| compound | space group | system | method | remark | result |
|---|---|---|---|---|---|
| amorphous InGaZnO4 with 6.9 OH per nm² | - | reaction O-H* + Zr(NEtMe)4 → O-Zr(NEtMe)3* + HNEtMe (first ligand exchange), 1.16 nm² cell | r2SCAN+rVV10 | one patch of a glass that a learned potential made; the path is probably at a poor site | highest occupied orbital energy E_HOMO of the reacted slab (vacuum level at zero, any gaseous product desorbed) -4.50 eV; slab LUMO energy relative to vacuum after the reaction step (any gaseous product removed) -3.98 eV; outward dipole moment change Δμ per cell after the reaction step, relative to the surface before it, excluding any gas-phase product 0.00 e Å |
| In-Ga-Zn oxide (amorphous, 2:1:2 metal atomic ratio) | - | O atom (of a hydroxyl; neighbours Ga at 1.86 Å (which has 4 O), Zn at 2.00 Å (4 O); H at 0.975 Å; 0.97 Å from the defect) at interstitial H (charge +1; as a hydroxyl; nearest metals Ga at 2.4 Å, Zn at 2.4 Å, Ga at 2.9 Å, Zn at 3.0 Å and In at 3.3 Å), broadened by 1 eV, energy scale aligned to the experimental peak of ZnO | LAK with a full core hole on r2SCAN geometries | not checked against measurements; a learned potential made the glass | maximum cross-section σ_max of the 1st of 3 O K-edge absorption peaks 1.66 Mb; O K-edge XANES peak height (absolute cross section, 2nd of 3 peaks) 0.58 Mb; O K-edge XANES intensity at the top of peak 3 of 3 (as a cross section) 0.48 Mb |
| Cu | Fm-3m | pair of substitutional tantalum atoms on the Cu sublattice, cell with 108 lattice sites, actual separation 3.57 Å, nominal site separation 3.57 Å, 4 mutual host neighbours | r2SCAN | this method missed its lab check on indium's pairs in Cu and Ag; the interaction reaches far, so further shells and periodic images may matter | Eb (positive if bound) 0.129 eV |
| ordered Hf0.5Zr0.5O2 | Pc | Al_Hf-W_Hf, polar orthorhombic phase, Hf and Zr in alternate (001) planes, charge -2, spin 3/2, about C1 symmetry, nucleus: Zr with 7 O at 2.04 to 2.24 Å, 3.39 Å from the atom with the most spin | r2SCAN on HSE06 geometries | hardly checked against measurements for such a metal; the isotropic part lacks core polarization; in a test radical the isotropic part was over 25% off the all-electron value | anisotropic component (A∥ − A_iso)/2 of the ⁹¹Zr hyperfine tensor 0.28 MHz |